DFT results

| crystal | symmetry | case | functional | remark | result |
|---|---|---|---|---|---|
| CaF2 | Fm-3m | Na on Ca's site next to interstitial F, charge 0, atom: Na with 8 F at 2.18 to 2.81 Å, part of the defect | DFT (r2SCAN) | - | Na Bader charge q (ground state) 0.90 e |
| Mo$_3$Si | Pm-3n | Na interstitial migration | DFT (r2SCAN) | - | Bader charge on Na at the saddle point 0.65 e; local magnetic moment on Na in the transition state 0 μB; relaxation volume ΔV$_{rel}$ at the transition state 21.1 Å3; d$_{min}$(Na-Si) at the TS 2.16 Å; d$_{min}$(Na-Mo) at the TS 2.16 Å |
| Ta$_4$N$_5$ | I4/m | Ta-site Na (Na$_{\mathrm{Ta}}$) | DFT (r2SCAN) | - | Bader charge on Na 0.82 e; atomic magnetic moment of sodium 0 μB; relaxation volume ΔV$_{rel}$ 1.7 Å3; d$_{min}$(Na-N) 2.17 Å |
| single interstitial Na atom in a-NbN | - | starting positions at the largest voids, after relaxation, mean over sites | DFT (r2SCAN) | a learned potential made the glass | Na Bader charge at the local minimum 0.80 e; QTAIM atomic volume of Na at the equilibrium position 6.5 Å3; local moment on the Na atom at its resting site 0 μB; nearest-neighbor distance of Na in the relaxed structure 2.18 Å |
| TiC | Fm-3m | Na diffusion by exchange with a vacancy, occupying the Ti lattice site, associated with a missing Ti atom | DFT (r2SCAN) | - | Bader charge on Na at the saddle point 0.77 e; local magnetic moment on Na in the transition state 0 μB; relaxation volume ΔV$_{rel}$ at the transition state 14.7 Å3; d$_{min}$(Na-C) at the TS 2.20 Å; d$_{min}$(Na-Ti) at the TS 2.49 Å |